First-principles data

With DFT-PBEsol, we obtain for a neutral missing S atom (v_S) in NbMoSSe3 [P3m1] (24-atom simulation cell) (remark: doubtful) a density of states within about 0.4 eV of the Fermi level of 0.283 states/eV per atom.
Calculations on half-Heusler MnCoSb [F-43m] with DFT-PBE yield a calculated band gap of 0.00 eV.
With MACE-MPA-0 (machine-learned potential), we obtain for AlBSbP [I212121] a shear modulus (Hill average) of 30.07 GPa, a Young's modulus (Hill average) of 80.08 GPa, a highest zone-centre vibration of the computed cell of 452.6 cm⁻¹, an energy of mixing from AlBSb2 and AlBP2 in the P-4m2 structure of 13.41 meV/atom, a Poisson's ratio (Hill average) of 0.332 and a Vickers hardness (empirical estimate) of 4.541 GPa.
Calculations on S substituting for P (next to 3 Al and 1 Ga) in GaAlP2 [R3m] (under -2.4% of biaxial strain in the (0001) plane ({111} on the underlying cubic axes), 1 in 16) with DFT-PBEsol yield a lattice constant a of 3.765 Å, a lattice constant c of 38.31 Å, a mean distance from the doped site to its 4 nearest neighbours of 2.409 Å and a change in volume per atom of 0.141 %.